Cu-doped Σ9 (221)[1-10] symmetric tilt grain boundary of fcc Rh, substitutional at the most compressed Rh site, one solute per 0.87 nm² by r²SCAN (remark: this method missed its lab check) => energy of the segregated solute minus that of the solute on a substitutional site in bulk Rh -0.13 eV